DFT results

* Al(CH3CH(CH2)CH3)I2 adsorbed on Al/Cu-terminated η2-CuAl(001) (axes b < c < a): rev-vdW-DF2 shortest bond from adsorbate Al to surface Cu 2.37 Å, shortest bond from adsorbate I to surface Al 2.77 Å, Al-C bond length within the adsorbate 1.99 Å, longest C-C bond length within the adsorbate 1.54 Å, Al-I bond length within the adsorbate 2.76 Å
* Al(C2H5)2Cp adsorbed on Al/Cu-terminated θ-CuAl2(101): rev-vdW-DF2 shortest bond from adsorbate Al to surface Cu 2.51 Å, shortest bond from adsorbate Al to surface Al 2.98 Å, shortest bond from adsorbate C to surface Al 2.19 Å, longest Al-C bond length within the adsorbate 2.35 Å, longest C-C bond length within the adsorbate 1.53 Å